Simulation summary

| formula | system | theory | remark | water coverage [H2O per nm²] |
|---|---|---|---|---|
| (10-10) surface of α (corundum, R-3c) Ga2O3 | with water at a chemical potential of -1.5 eV from a free molecule's energy at 0 K, lowest termination found | r2SCAN+rVV10 | not checked against measurements | 4.5 |